Computed values

missing O atom with N added, near the boundary of amorphous HfO₂ on amorphous InGa₃Zn₂O₈, at a depth of 0.2 Å in amorphous HfO₂ from interface 1
functional: TASK
remark: one site in one model; the glass itself may hold the carrier; includes a wider rearrangement of the stack; the same calculation in HSE06 missed its lab check
transition level above valence band of amorphous InGa3Zn2O8 (+4/+3): 0.72 eV

In on Al's site near the interface of amorphous Al2O3 on amorphous InGa3Zn2O8, 2.3 Å into the amorphous Al2O3 from interface 2, at a site bonded to 4 O
functional: TASK
remark: one site in one model; the glass itself may hold the carrier; involves a charge at which the stack's own anions bond to each other; the same calculation in HSE06 missed its lab check
transition level above valence band of amorphous InGa3Zn2O8 (+2/0): 0.24 eV